With r²SCAN+U, we obtain for a random solid solution of GdTi0.375Sc0.625O3 in Pnma a formation energy per atom of -3.76 eV atom⁻¹.

Calculations on Ti3TaC4 in Cmmm with r²SCAN yield a formation energy per atom of -0.96 eV atom⁻¹.

With r²SCAN+rVV10, we obtain for Hg3Te2Se in Imm2 a formation energy per atom of -0.18 eV atom⁻¹.

Calculations on ordered Ba0.5Sr0.5Cu in P-3m1 with r²SCAN+rVV10 yield a formation energy per atom of -0.03 eV atom⁻¹.

Calculations on InZnBa3 in Cmcm with r²SCAN+rVV10 yield a formation energy per atom of -0.31 eV atom⁻¹.

Calculations on V2CaO5 in Pmmn with r²SCAN+U yield a formation energy per atom of -2.81 eV atom⁻¹.

With r²SCAN+rVV10, we obtain for SnAsTe3 in R3m a formation energy per atom of -0.10 eV atom⁻¹.

Calculations on Mn2TiV3P6O24 in R3 with r²SCAN yield a formation energy per atom of -2.53 eV atom⁻¹.

With r²SCAN+rVV10, we obtain for a random solid solution of Zn0.629Ge0.371Te in F-43m (remark: The cell didn't keep the structure that is given, since its atoms moved up to 1.1 Å from their sites and it was strained by 12%, so its values are those of a distorted form) a formation energy per atom of -0.24 eV atom⁻¹.

Calculations on YCBr in C2/m with r²SCAN+rVV10 yield a formation energy per atom of -1.31 eV atom⁻¹.

Calculations on IrI2Cl in C2/m with r²SCAN+rVV10 yield a formation energy per atom of -0.37 eV atom⁻¹.

Calculations on NiIrO4 in I41md with r²SCAN yield a formation energy per atom of -0.96 eV atom⁻¹.

Calculations on a random alloy of MgW0.25Mo0.75O4 in P2/c with r²SCAN yield a formation energy per atom of -2.53 eV atom⁻¹.

Calculations on Cr3CP in Cmcm with r²SCAN yield a formation energy per atom of -0.24 eV atom⁻¹.

With r²SCAN, we obtain for Ru2B3 in P63/mmc a formation energy per atom of -0.36 eV atom⁻¹.

With r²SCAN, we obtain for a random solid solution of SrSi0.375Ge0.625O3 in C2/c a formation energy per atom of -2.80 eV atom⁻¹.